First-principles data

[harmonic transition-state theory on rev-vdW-DF2] SiH3CH3(ads) → CH3(ads) + SiH3(ads) on NiSi(010) (Ni–Si termination, axis order b < a < c) (remark: this method missed its lab check on barriers; a pose with a barely broken bond is lower): lg(k_rev/s⁻¹) at 300 °C, site-normalised, unit coverages = 0.5
[harmonic transition-state theory on rev-vdW-DF2] reaction Mo(CH2CHCH2)Cp(CO)2* + O* → MoCp(CO)2* + CH2CH(CH2)O* on Mo(321) (remark: this method missed its lab check on barriers; the path may rise further; the barrier may be far too high, as the path may not begin at the reactant's lowest pose; only an estimate, as no saddle converged): lg(k_rev/s⁻¹) at 300 °C, site-normalised, unit coverages = 2.4
[harmonic transition-state theory on optB88-vdW//rev-vdW-DF2] the reaction Rh(C2H4)(Cp)* → Rh(C2H4)* + (Cp)* on Rh(100) (remark: the same calculation in rev-vdW-DF2 missed its lab check on barriers; the barrier may be far too high, as the path may not begin at the reactant's lowest pose): lg(k_rev/s⁻¹) at 300 °C, site-normalised, unit coverages = 3.6
[harmonic transition-state theory on RPBE//rev-vdW-DF2] NH* dissociation into H* and N* on Ir(211) with 9.1 preadsorbed NH per nm², 1.09 nm² surface supercell (remark: the layer rearranges into a higher form than its reference, and a lower one may exist; the barrier may be too high, as the path starts above the reactants' lowest state): lg(k_rev/s⁻¹) at 300 °C, site-normalised, unit coverages = 6.0
[harmonic transition-state theory on optB88-vdW//rev-vdW-DF2] reaction PtF6* + Al* → PtF5* + AlF* on the Pt(111) surface (remark: the same calculation in rev-vdW-DF2 missed its lab check on barriers; no saddle was found on the path): lg(k_rev/s⁻¹) at 300 °C, site-normalised, unit coverages = -15.0
[harmonic transition-state theory on r2SCAN+rVV10//rev-vdW-DF2] the reaction Si3H8* → SiH3SiH2* + SiH3* on Si-terminated Mo3Si(110) precovered with 5.9 I per nm², 1.35 nm² cell (remark: the same calculation in rev-vdW-DF2 missed its lab check on clean surfaces' barriers; an adsorbed state may be short-lived; the layer rearranges into a higher form than its reference, and a lower one may exist; no saddle, and the path may rise further): lg(k_rev/s⁻¹) at 300 °C, site-normalised, unit coverages = 1.4
[harmonic transition-state theory on r2SCAN+rVV10//rev-vdW-DF2] SiI3N(C(CH3)(NCH3))(CH3)* → SiI2N(C(CH3)(NCH3))(CH3)* + I* on the Co/Si-terminated CoSi2(110) surface (remark: the same calculation in rev-vdW-DF2 missed its lab check on barriers; the saddle has no imaginary mode on a rigid slab; DFT didn't follow the whole path): lg(k_rev/s⁻¹) at 300 °C, site-normalised, unit coverages = -8.8, log10 of the reaction probability per incident gas molecule at 300 °C = 0.0
[harmonic transition-state theory on optB88-vdW//rev-vdW-DF2] the reaction AlH(CH3)2* → AlH(CH3)* + CH3* on Al-terminated Al3Ta(110) precovered with 17.9 Ta per nm², 1.4 nm² cell (remark: the same calculation in rev-vdW-DF2 missed its lab check on clean surfaces' barriers; an adsorbed state may be short-lived; the barrier may be too high, as the path starts above the reactants' lowest state; further bonds break past the saddle): lg(k_rev/s⁻¹) at 300 °C, site-normalised, unit coverages = 4.7
[harmonic transition-state theory on r2SCAN+rVV10//rev-vdW-DF2] dissociation of adsorbed Al(CH3CH(CH2)CH3)3Cl into adsorbed Al(CH3CH(CH2)CH3)3 and adsorbed Cl on Al/Cu-terminated η2-CuAl(001), indexed with b < c < a (remark: the same calculation in rev-vdW-DF2 missed its lab check on barriers; a pose with a barely broken bond is lower): lg(k_rev/s⁻¹) at 300 °C, site-normalised, unit coverages = 5.5
[harmonic transition-state theory on r2SCAN+rVV10//rev-vdW-DF2] the reaction NH3* + O* → NH2* + OH* on Sc/Si-terminated ScSi(010) (axes c < a < b) (remark: the same calculation in rev-vdW-DF2 missed its lab check on barriers): lg(k_rev/s⁻¹) at 300 °C, site-normalised, unit coverages = 4.3
[harmonic transition-state theory on optB88-vdW//rev-vdW-DF2] reaction Ru(CH3)Cp(CO)* → Ru(CH3)(Cp)* + CO* on Ru(0001) (remark: the same calculation in rev-vdW-DF2 missed its lab check on barriers; an adsorbate's ring lies on the surface, and has nearly left its metal): lg(k_rev/s⁻¹) at 300 °C, site-normalised, unit coverages = 7.2
[harmonic transition-state theory on RPBE//rev-vdW-DF2] the reaction Si2Cl6* → SiCl2SiCl3* + Cl* on Si-terminated C54-TiSi2(111) precovered with 8.8 Si per nm², 1.36 nm² cell (remark: DFT didn't follow the whole path): lg(k_rev/s⁻¹) at 300 °C, site-normalised, unit coverages = -0.2, log10 of the reaction probability per incident gas molecule at 300 °C = -16.9
[harmonic transition-state theory on RPBE//rev-vdW-DF2] reaction SiH3Cl* → SiH2Cl* + H* on Si-terminated MnP-type RhSi(011) (axes b < a < c) precovered with 4.4 PF3 per nm², 1.58 nm² surface supercell: lg(k_rev/s⁻¹) at 300 °C, site-normalised, unit coverages = 10.8
[harmonic transition-state theory on RPBE//rev-vdW-DF2] bond scission of adsorbed AlBr2 that gives AlBr* and Br* on tungsten (110): lg(k_rev/s⁻¹) at 300 °C, site-normalised, unit coverages = 8.8
[harmonic transition-state theory on optB88-vdW//rev-vdW-DF2] step MoF5* + SiI3* → MoF4* + SiFI3* on the Si-terminated (10-11) facet of hexagonal MoSi2 (remark: the same calculation in rev-vdW-DF2 missed its lab check on barriers; the surface itself rearranges; the path's real top is probably higher; only an estimate, as no saddle converged): lg(k_rev/s⁻¹) at 300 °C, site-normalised, unit coverages = 2.2
[harmonic transition-state theory on RPBE//rev-vdW-DF2] reaction Al(C2H5)2(acac)* → Al(C2H5)(acac)* + C2H5* on Al/Cu-terminated θ-CuAl2(101), acac: acetylacetonate (remark: the saddle has no imaginary mode on a rigid slab; the surface itself rearranges; the barrier may be too low, as DFT didn't follow the whole path; the barrier may be far too high, as the path may not begin at the reactant's lowest pose): lg(k_rev/s⁻¹) at 300 °C, site-normalised, unit coverages = -3.5, log10 of the reaction probability per incident gas molecule at 300 °C = -24.1